First-principles data

Formula & Symmetry & Case & Method & Remark & Result \\
\hline
Al(CH3O)(CH3)2 adsorbed on the (110) facet of Al3Ta with Al as the terminating layer & - & - & r2SCAN+rVV10//rev-vdW-DF2 & the same calculation in rev-vdW-DF2 missed its lab check & binding energy to the surface (negative if bound) -2.24 eV; formation energy ΔEf with respect to solid aluminum and gaseous CH4, H2O and H2 -0.36 eV \\
cubic aluminium & Fm-3m, #225 & random substitution of aluminum by silicon, concentration of 5.8 per 100 host sites & PBEsol & - & Fermi-level DOS per atom 0.41 states/(eV atom) \\
180° domain wall parallel to (10-10) in LiI (wurtzite, P6_3mc) & - & zigzag polarity inversion boundary (IDB*) & r2SCAN+rVV10 & not checked against measurements & domain wall formation energy per unit area 27.8 mJ/m²; domain-wall motion barrier per unit wall area 61.1 mJ/m²; threshold field for barrier-free displacement of the whole domain wall at 0 K 18 MV/cm; polarisation difference between the two domains separated by the wall 44.7 μC/cm² \\
the gas-phase reaction Zn(NiPr2)2 → ZnH(NiPr2) + iPrN=CMe2 & - & - & CCSD(T)//PBE0-D3(BJ) & not checked against measurements & single-step barrier height in enthalpy at 298 K 166.9 kJ/mol \\
amorphous MoO3, OH coverage 4.1 nm⁻² (native MoOx model) & - & reaction O-H* + Ru(dmbd)(CO)3 → O-Ru(CO)3(dmbd·H)* (Ru(dmbd)(CO)3 = tricarbonyl(2,3-dimethylbutadiene)ruthenium), 1.46 nm² surface unit cell, gas-phase pressure of 10 Pa & transition-state theory on r2SCAN+rVV10 & this method missed its lab check on sticking probabilities; a lower path may exist; a structure isn't fully relaxed; one patch of a glass that a learned potential made; the path was followed in a higher electronic state & log10 of the reverse rate constant in s⁻¹ at 250 °C 5.2 \\
InGaZnO4 (amorphous) & - & Zn atom (bonded to 4 O; 3.15 Å from the defect) at an O vacancy (charge +2; the missing O was bonded to 2 In, 1 Ga and 1 Zn; nearest metals Ga at 2.1 Å, In at 2.4 Å, Zn at 2.6 Å, In at 2.8 Å and Zn at 3.2 Å) & LAK on r2SCAN geometries & such values missed their lab check; a learned potential made the glass; includes a lasting rearrangement of the glass & nuclear quadrupole coupling constant C_Q of ⁶⁷Zn 26.5 MHz \\
orthorhombic hafnium zirconate & Cmmm, #65 & P at an interstitial site (P_i) & r2SCAN & - & nearest-neighbour P–O distance, charge state +5 1.55 angstrom; nearest-neighbour P–O distance, charge state +3 1.58 angstrom; nearest-neighbour P–O distance, charge state -1 1.86 angstrom; nearest-neighbour P–Hf distance, charge state -3 2.51 angstrom; nearest-neighbour P–Hf distance, charge state -4 2.49 angstrom; nearest-neighbour P–Hf distance, charge state -5 2.46 angstrom \\
wurtzite ZnO with Mg on 66.7% of the cation sites & - & (0001) film at -1% biaxial strain, one quasi-random Mg32Zn16O48 cell & r2SCAN+rVV10 & not checked against measurements & clamped static relative permittivity perpendicular to the c axis 6.10; clamped static relative permittivity along the c axis 7.06 \\
H interstitial in amorphous In-Ga-Zn-O (In:Ga:Zn = 2:2:1) & - & 168-atom cell, configuration 2 & DD-PBE0 + transition-state theory with r2SCAN prefactors & a learned potential made the glass; the activation energy is too high, to judge by measurements & activation energy for defect diffusion (charge +1, 100–400 °C) 1.48 eV; lg(D0 / cm² s⁻¹), charge state +1, Arrhenius fit over 100–400 °C -0.9 \\
amorphous In-Zn mixed oxide with a molar In-to-Zn ratio of 1:1 & - & In atom (neighbours O at 2.11, 2.16, 2.16, 2.22, 2.26 and 2.28 Å; nearest metal Zn at 2.97 Å; 5.42 Å from the defect) at an O vacancy (charge +1; the missing O was bonded to 1 In and 2 Zn; nearest metals Zn at 1.7 Å, Zn at 2.0 Å, In at 2.4 Å, In at 3.4 Å and Zn at 3.6 Å) & HSE06 on r2SCAN geometries & a learned potential made the glass; the structure isn't a minimum in HSE06; it may ionize in a larger cell; this form is never the stable one in HSE06 & s-channel spin population in the atom's projector augmented-wave sphere 0.002 electrons; p-orbital spin population in the atom's PAW sphere 0.001 electrons; on-site d spin population (PAW sphere) 0.000 electrons \\
B-Nb2O5 & C2/c & interstitial Zn & r2SCAN & a lower state may be missing & number of unpaired spins in charge state +2 0.0; number of unpaired spins in charge state +1 1 \\
regular Al–O bond near the interface between amorphous Al2O3 and amorphous HfO2 on top of it & - & 0.3 Å into the amorphous Al2O3 from interface 2, total charge 0, reaction: among the atoms of Al-O + H2, a step that breaks H-H and forms Hf-H, Hf-H and O-H & r2SCAN+rVV10 + transition-state theory with a kT/h prefactor & one path at one site in one model; a more direct path may be much lower; not checked against measurements & log10(k_forward [s⁻¹]), ZPE included, at 125 °C -4.8; log10(k_forward [s⁻¹]), ZPE included, at 400 °C 2.7; log10(k_rev/s⁻¹) with zero-point energy correction at 125 °C 8.8; log10(k_rev/s⁻¹) with zero-point energy correction at 400 °C 10.7 \\
(001)-oriented TiO2/SnO2 superlattice in the rutile structure & - & 5 and 1 cation planes in turn, stress-free, space group Cmcm, the ideal rutile cell's axes a ≤ b & r2SCAN+rVV10 & not checked against measurements; the rutile cell can't hold a distortion that may lower it & unit-cell edge length a 4.615 angstrom; lattice constant b 4.615 angstrom; cell length c 2.995 angstrom; formula unit volume Vfu 31.90 Å^3; maximum angular distortion of the unit cell from 90° 0.2 deg \\
gaseous Si(NHtBu)⁻ & - & triplet, anion of: (tert-butylamido)silicon & ωB97X-D3(BJ) & a ground state's spin is unsure; the ion is at best metastable & zero-point vibrational energy 3.739 eV \\
reaction MoCp(CO)2(NO)* → MoCp(CO)2* + NO* on Mo(321) & - & - & RPBE//rev-vdW-DF2 & it probably has a faster way to split; only an estimate, as no saddle converged & activation energy from the adsorbed reactant 0.50 eV; apparent activation barrier, referenced to the gas-phase reactant -2.78 eV \\
gallium mononitride & - & Ni substitutional on Ga (Ni_Ga), charge -1, spin 1, about C1 symmetry, nucleus: Ga with 4 N at 1.90 to 1.96 Å, 3.17 Å from the atom with the most spin & DD-PBE0 on HSE06 geometries & - & ⁶⁹Ga nuclear quadrupole coupling eQV_zz/h -12.6 MHz; spin density integrated over the atom's Voronoi cell 0.002 electrons \\
the gas-phase ion-pair formation e⁻ + W(CO)5(NH3) → W(CO)5⁻ + NH3⁺ + e⁻ & - & - & B2GP-PLYP-D3(BJ)//ωB97X-D3(BJ) & not checked against measurements & thermodynamic threshold (T = 0 K) 9.40 eV \\
amorphous SiO2 surface carrying 4.1 × 10¹⁴ OH/cm² & - & band of the twist of CH2 bonded to C and Si (mixed with the rock of CH3 bonded to C; the lower in wavenumber of 2 such; one mode per cell) at the reacting site after the step O-H* + Si(nPr)(OMe)3 → O-Si(nPr)(OMe)2* + MeOH, computational cell 1.5 nm² in area & rev-vdW-DF2 & such values missed their lab check in r2SCAN+rVV10; one small patch, and a learned potential made the glass; the product may have lower forms & band position (harmonic approximation) 985 1/cm \\
tBuNH2 adsorbed on Ru(0001), with a quarter layer of O in hcp hollows (2×2) & - & molecular adsorption, coverage 0.99 nm⁻² & r2SCAN+rVV10 & - & total Bader charge summed over the adsorbate atoms, net of nuclear charge 0.16 e; ΔΦ_ads -1.09 eV \\
iridium & - & Co-vacancy complex (Co_Ir–V_Ir), lowest-energy state along the hop path & PBEsol & this method missed its lab check & lowest eigenvalue of the elastic dipole tensor (positive for lattice expansion) -20.4 eV; median of the three elastic dipole tensor eigenvalues (positive when the crystal tends to expand) -20.4 eV; largest principal value of the elastic dipole tensor (positive for lattice expansion) -18.4 eV \\
diamond cubic Si & Fd-3m & Ge on Si's site next to interstitial Li, charge +1, atom: Si with 3 Si at 2.35 to 2.39 Å, 1 Ge at 2.44 Å and 1 Li at 2.76 Å, 2.4 Å from the defect & HSE06 ΔSCF on r2SCAN geometries & such values missed their lab check; one k-point can split like atoms by about 0.3 eV; the frozen core may make Si's shifts 10 to 20% too large & Si 2p core-level binding energy shift from the defect-free crystal 0.45 eV \\
AlH3F(ads) + TiF3(ads) → TiHF3(ads) + AlH2F(ads) on Al-terminated γ-TiAl(110) & - & - & RPBE//rev-vdW-DF2 & a bond is so stretched that an adsorbate may be little more than its pieces; may include the slab's own magnetism; the barrier may be far too high, as the path may not begin at the reactant's lowest pose; the path may not begin at the reactant's pose & E_act vs. separately adsorbed reactants 0.66 eV \\
appearance of H⁺ from gaseous B(O)H under electron impact (co-products: BO + 2 e⁻) & - & - & r2SCAN-D4//ωB97X-D3(BJ) & not checked against measurements & thermodynamic threshold (T = 0 K) 18.17 eV \\
gas-phase ion-pair formation e⁻ + CF2=CFCH=CH2 → CF2CFCHCH⁺ (rearranged) + H⁻ + e⁻ & - & parent molecule: 1,1,2-trifluoro-1,3-butadiene & B2GP-PLYP-D3(BJ)//ωB97X-D3(BJ) & not checked against measurements & thermodynamic threshold (T = 0 K) 11.40 eV \\